At the ωB97M-V/SMD//B3LYP-D4 with no outer waters level, aqueous [MgBr(H2O)5]⁺ (octahedral, singlet) shows a WBO(Mg–Br) of 0.17, a lowest Wiberg index between magnesium and an aqua ligand of 0.08 and a maximum Mg–OH₂ Wiberg bond index of 0.09.